Calculations on a surface Ir atom (bonded to 9 Ir, and to O and C of the adsorbate; 1.3 Å below the adsorbate-free surface's top heavy atom) beside reacted Cr(CO)6 (split into C4CrO4 (on Ir), CO2 (with O from the slab, with no bond to the surface) and CO (on Ir)) on Ir(111)-(2×2) with 0.25 ML of O in fcc sites (coverage 0.98 per nm²) with r2SCAN ΔSCF on r2SCAN+rVV10 geometries (remark: its lab check passed, but had no case like this; other products may be lower) yield an Ir 4f7/2 core-level binding energy relative to EF (calibrated against one experimental peak) of 60.49 eV, a XPS chemical shift of Ir 4f7/2 from the substrate component of -0.32 eV, an Ir 4f7/2 XPS shift due to initial-state effects, measured from the substrate's own peak of -0.33 eV and an Ir 4f7/2 XPS shift due to final-state effects, measured from the substrate's own peak of 0.01 eV.